Simulation summary

crystal & case & theory & surface energy [J/m²] \\
\hline
cubic scandium oxide & (111) facet, terminated by 3 O over 3 O and 3 O & r2SCAN & 1.14 \\